First-principles data

We ran DFT (r2SCAN) on Co5PdMn2 (R3m) and found that its cell volume per atom is 12 Å³ per atom.

When CsCl-type neptunium arsenide is calculated with mBEEF, the net spin moment is 2.0 μ_B/atom.